DFT results

DFT (PBEsol) predicts that CaNiF6 (R-3) has an elastic constant C33 of 64.31 GPa, an elastic constant C44 of 32.89 GPa, a longitudinal speed of sound in a polycrystal of 3.769 km/s, a transverse speed of sound in a polycrystal of 2.266 km/s and an elastic Debye temperature of 319.0 K.
EAM (force field) predicts that W3Co4Ag (P3m1) has an elastic constant C44 of 51.35 GPa, a Poisson's ratio (Hill average) of 0.359, a longitudinal speed of sound in a polycrystal of 4.129 km/s, a transverse speed of sound in a polycrystal of 1.936 km/s and an elastic Debye temperature of 266.2 K.
LAK gives the calcium copper oxide CaCuO2 (P4/mmm, tetragonal) ([001], [100] shear strain component = +5.4%) a density of states within about 0.2 eV of the Fermi level of 0.181 states/eV per atom, a mean Fermi velocity of 6.589 10⁵ m/s, an energy relative to the unstrained cell of 4.099 meV/atom and a shear stress of 2.085 GPa.
HSE06 hybrid DFT gives Cs3Rb2CuBiSb (R3m) (remark: doubtful) a hole mass (harmonic mean over directions) of 1.099 m_e.
BEEF-vdW predicts that the tantalum tin telluride Ta2Sn3Te10 (P-3m1, trigonal) (+2% (0001) biaxial strain) has a calculated band gap of 0.00 eV.
r2SCAN meta-GGA gives Co2NiPd (P21/m) a density of states within about 0.2 eV of the Fermi level of 0.971 states/eV per atom, a spin polarisation near the Fermi level of -74.49 % and a largest spin moment on one atom of 1.981 μB.
EAM (force field) gives W2MoPt intermetallic (R-3m, rhombohedral) a lowest optical phonon at the zone centre (negative if imaginary) of 32.57 cm⁻¹.
TM predicts that Ta3Nb3Pt2 intermetallic (Pmm2, orthorhombic) has a calculated band gap of 0.00 eV.
PET-OMat-S (machine-learned potential) gives the rhenium palladium silicide RePd5Si (P4/mmm, tetragonal) an energy of formation of -0.15 eV per atom.
HSE06+D3 predicts that C6H12S2 (P-1, triclinic) has a calculated smallest direct gap of 3.463 eV.
rev-vdW-DF2 gives Pt2HfSe4Te2 (Cm, monoclinic) (-2% (001) biaxial strain) a density of states within about 0.2 eV of the Fermi level of 0.275 states/eV per atom, an energy relative to the unstrained cell of 6.665 meV/atom and a mean in-plane stress, positive in tension of -2.163 GPa.
r²SCAN+rVV10 gives Nb2SSe3 (P3m1) a volume of 22.0 Å³ per atom.